Computed values

- La$_2$CI$_2$ [#164]: SevenNet-l3i5+D3(BJ) (machine-learned potential) (remark: without LO-TO splitting) highest optical phonon frequency at Γ 343 cm-1
- C$_{14}$H$_{16}$Cu$_2$N$_8$S$_4$ [#2], at p = 1.5 GPa: rVV10 maximum site-projected spin moment 0.449 Bohr magnetons